Q: What does rev-vdW-DF2 give for a (010)-oriented monoclinic OsBiSe surface (P21/c) (6.4-Å-thick slab)?
A: The electron affinity (EA) is 4.45 eV.

Task: estimate the GGA-PBEsol result for a (11-20)-oriented rhombohedral BaSrSbI surface (R3m) (4.9-Å-thick slab).
Answer: electron affinity (EA) 2.26 eV

Q: What does r2SCAN+rVV10 give for a sheet of scandium bromide?
A: The electron affinity (EA) is 4.13 eV.

Task: estimate the HSE result for F substituting for O (F_O) (site 2 of 2) in a sheet of molybdenum dichloride dioxide (site fraction 1/8).
Answer: electron affinity (EA) 5.57 eV

Task: estimate the r2SCAN+SOC result for a (110)-oriented tetragonal GeSiC surface (I41md) (7.1-Å-thick slab).
Answer: electron affinity (EA) 4.79 eV

Task: estimate the HSE result for the (010) surface of MgBeSe2 (Cm) (3.8 Å film).
Answer: electron affinity (EA) 2.59 eV

Task: estimate the HSEsol result for a (11-20)-oriented rhombohedral Mg2Zn3STe4 surface (R3m) (6.4-Å-thick slab).
Answer: electron affinity (EA) 3.28 eV

Q: What does r²SCAN give for the (11-20) surface of BaSrTe2 (R3m) (9.4 Å film)?
A: The electron affinity (EA) is 2.17 eV.

Task: estimate the EV93 result for the (100) surface of BaMgS2 (Pnma) (14.3 Å film).
Answer: electron affinity (EA) 3.11 eV

Task: estimate the HSE result for a (001)-oriented tetragonal SnGe2 surface (I41/amd) (H-terminated 18.0 Å slab).
Answer: electron affinity (EA) 4.12 eV

Q: What does r²SCAN give for the (311) surface of RaF2 (Fm-3m) (9.5 Å film)?
A: The electron affinity (EA) is 0.88 eV.

Q: What does r²SCAN give for a (100)-oriented orthorhombic silver gallium sulfide surface (Pmn21) (5.8-Å-thick slab)?
A: The electron affinity (EA) is 4.06 eV.

Q: What does MS-PBEl give for the (11-20) surface of BaMgBiH (P3m1) (9.6 Å film)?
A: The electron affinity (EA) is 2.44 eV.

Q: What does HISS+SOC give for the (110) surface of NaLi2Sb (Fm-3m) (12.0 Å film)?
A: The electron affinity (EA) is 2.71 eV.

Q: What does GGA-PBEsol give for a (110)-oriented orthorhombic Sr2ZnPAs surface (Cmc21) (4.1-Å-thick slab)?
A: The electron affinity (EA) is 2.09 eV.

Task: estimate the r²SCAN result for a (110)-oriented wolframite nickel tungstate surface (10.6-Å-thick slab) (remark: not the ground state).
Answer: electron affinity (EA) 6.17 eV